{"formula": "MnIrPt2", "sg": "P4/mmm, No. 123", "case": "neutral Mn_Ir, cell size N_atoms = 32", "xc": "r²SCAN+rVV10", "remark": "doubtful: the run may have ended in a false, metastable or unconverged electronic or spin state", "net spin moment of the cell [μB]": 4.352}
{"formula": "Tl2ZnSiTe4", "sg": "I-42m, No. 121", "case": "(100) face, slab thickness = 16.7 Å", "xc": "vdW-DF2", "remark": "doubtful: it includes the strain energy of another functional's geometry", "surface energy [J/m²]": 0.21}
{"formula": "SrPd2In", "sg": "P6_3/mmc, No. 194", "case": "(10-10) face, slab thickness = 7.9 Å", "xc": "PET-OMat-S (machine-learned potential)", "surface energy [J/m²]": 0.94}
{"formula": "Ag2TlAsS4", "sg": "I222, No. 23", "case": "(001) face, slab thickness = 12.1 Å", "xc": "WC", "remark": "doubtful: it includes the strain energy of another functional's geometry", "surface energy [J/m²]": 0.21}
{"formula": "CrPd4", "sg": "I4/m, No. 87", "xc": "MACE-MPA-0 (machine-learned potential)", "remark": "not the ground state", "volume [Å³ per atom]": 15.2}
{"formula": "Y2ZnSn", "sg": "P21/m", "case": "(010) surface, 8.4 Å film", "xc": "PET-OMat-S (machine-learned potential)", "surface energy [J/m²]": 1.00}
{"formula": "ordered Hf0.25Ti0.75TaCr", "sg": "P2/m, No. 10", "xc": "SevenNet-0 (machine-learned potential)", "bulk modulus [GPa]": 185}
{"formula": "VNbO4", "sg": "Cmm2", "case": "(010) surface, 10.0 Å film", "xc": "BEEF-vdW", "density of states within about 0.2 eV of the Fermi level [states/eV per atom]": 0.440, "spin polarisation near the Fermi level [%]": 92.67, "largest spin moment on one atom [μB]": 1.635}